Calculated properties

r2SCAN+rVV10 run on α-cristobalite SiO2(101) with a single-silanol density of 4.9 nm⁻², band of the Hf-O stretch of O bonded to Al and Hf (mixed with the Al-O stretch of O bonded to Al and Hf; one mode per cell) at the reacting site after the step Al-O-H* + HfCl4 → Al-O-HfCl3* + HCl (earlier: AlMe3 monomer binds at O-H and loses Me as CH4, then H2O replaces the grafted group's Me with OH, releasing CH4 (twice)), 1.6 nm² surface cell (remark: not checked against measurements; the product may have lower forms) finished: IR intensity per cell from the dynamic dipole normal to the surface = 22 km/mol
r2SCAN+rVV10 run on otherwise H-covered Si(001)-2×1, band of the scissor of SiH2 bonded to C and Cl (one mode per cell) at the reacting site after the step SiH2Cl2(g) → SiH2Cl* + Cl* (at the two atoms of one dimer (bare Si and bare C)), 2.4 nm² cell (remark: not checked against measurements; the product may have lower forms) finished: IR intensity per cell from the dynamic dipole normal to the surface = 3.9 km/mol